Calculated properties

r2SCAN predicts that a Zn atom (with a share of the trapped electrons; neighbours O at 1.93, 1.98 and 2.08 Å; nearest metal Zn at 2.43 Å; 1.8 Å from the defect) at an O vacancy (charge 0; the missing O was bonded to 1 Ga and 3 Zn; nearest metals Zn at 1.4 Å, Zn at 1.8 Å, Zn at 1.8 Å, Ga at 3.2 Å and Zn at 3.2 Å) in amorphous Ga-Zn mixed oxide with a molar Ga-to-Zn ratio of 1:2 (remark: not checked against measurements; a learned potential made the glass; includes a lasting rearrangement of the glass; with the core hole its sign may differ) has a Zn 1s binding energy shift without final-state effects, relative to the Zn average in the defect-free film of 0.49 eV and an initial-state chemical shift of the Zn 1s XPS binding energy from the same atom's defect-free value of 0.66 eV.
r2SCAN predicts that a Zn atom (bonded to 4 O; 3.76 Å from the defect) at interstitial H (charge -1; as H on metal; nearest metals Ga at 1.6 Å, In at 2.3 Å, Zn at 2.7 Å, In at 2.8 Å and In at 3.3 Å) in amorphous oxide with a metal composition of In:Ga:Zn = 3:2:1 (remark: not checked against measurements; a learned potential made the glass; usually not the lowest form at this charge; without the cell's charged background, about 0.2 eV higher per unit of positive charge; with the core hole its sign may differ) has a Zn 1s binding energy shift without final-state effects, relative to the Zn average in the defect-free film of 0.46 eV and an initial-state chemical shift of the Zn 1s XPS binding energy from the same atom's defect-free value of 0.09 eV.